inverse perovskite Sr₃GeO (#62), uniaxial [010] strain of +2.4% by r²SCAN → longest distance from Sr to its first shell of neighbours 2.628 Å, mean transverse strain -0.482 %